Simulation summary

C15b Laves phase SnCu4Mg, neutral tin-site vacancy, 24-atom host supercell / r2SCAN / density of states within about 0.4 eV of the Fermi energy 0.313 states/eV per atom
Cu2ClBr (Pmc21), (010) surface, 6.6 Å film / PBE / electron affinity 3.14 eV
MoSTe, 2D sheet / LDA (VWN) / electron band mass 0.65 m0
4H-ZnS, (0001) biaxial strain, ε_∥ = +2.4% / revPBE / theoretical maximum gap around the Fermi energy 1.962 eV / theoretical E_LUMO − E_HOMO 1.962 eV [lab value: unstrained ZnS (4H, P63mc): band gap = 3.85 eV]
GaThSi (#119), neutral silicon-on-gallium antisite defect, 30-atom host supercell / PBEsol / density of states within about 0.4 eV of the Fermi energy 0.662 states/eV per atom
WMoSe2Te2 (P3m1), neutral W-on-Se antisite (next to 3 Mo), 24-atom cell, from the pure elements / PBEsol (remark: doubtful: it includes the strain energy of another functional's geometry) / E_form 5.32 eV
1T-PtSSe, 2D sheet, number of layers: 3 / r2SCAN (remark: doubtful: the gap is so narrow that the bands may be crossed or inverted) / theoretical minimum direct energy gap 0.840 eV
Al4PSb2As (#8) / LDA / electron band mass 0.36 m0
Mo3WTe3S2Se3 (#6) / PET-OMAD-S (machine-learned potential) (remark: doubtful: it includes the strain energy of another functional's geometry) / formation energy per atom -0.55 eV per atom
Ni2CoFeB2 (#42), (110) surface plane, film thickness 5.4 Å / LDA / density of states within about 0.2 eV of the Fermi energy 0.982 states/eV per atom / spin polarization near the Fermi level -46.33 % / largest local magnetic moment (spin contribution) 2.691 Bohr magnetons
Sn2VNb5 (#115) / PET-MAD-S 1.6 (machine-learned potential) / atomic volume 18.1 Å3/atom
MnNi2Pd3Ge3 (Amm2) / AM05 / atomic volume 13.7 Å3/atom